Computed values

* LiGdSiO4 (space group Pnma), compare: structure: LDA LDA equilibrium volume 11.63 Å3/atom, E_f (LDA) -3.272 eV/atom, largest atomic magnetic moment in the local density approximation 6.76 μ_B
* RbCd₂AlTe₄ (space group I4̄2m): HSE06 calculated smallest direct gap 0.74 eV, bandgap calculated with spin–orbit coupling (SOC) 0.56 eV
* Ni16CuGa15 (space group Fm-3m): r²SCAN formation energy from the elements -0.35 eV/atom
* CsNaZr₆Co₂P₄S₄ (space group R3̄m): r²SCAN elastic shear modulus 50 GPa, Young's modulus E 127 GPa
* PdAu19Tl9PbAs4P16 (space group Pm): r²SCAN volume per atom 21.9 Å3/atom
* Bi₁₇Se₂ (space group R3̄m): r2SCAN+rVV10 volume per atom 34.1 Å3/atom
* YGa₃ (space group P6₃/mmc): r²SCAN bulk modulus B 78 GPa
* CuIr₁₅O₃₆ (space group P2/m): r²SCAN elastic shear modulus 62 GPa, Young's modulus E 166 GPa
* beryllium chromite (BeCr₂O₄) (space group Pnma), (101) surface plane: r²SCAN surface energy σ 2.12 J m⁻²
* Mg₄In₂N (space group Cmmm): r²SCAN magnetic moment 0.00 Bohr magnetons per atom
* Ni₃GaTe₂ (space group P6₃/mmc): r²SCAN bulk modulus B 45 GPa
* OsSiAsP (space group Pnma): r²SCAN mass per unit volume 8.21 g/cc, decomposition energy (negative if stable) 77 meV per atom, E_coh per atom 5.09 eV/atom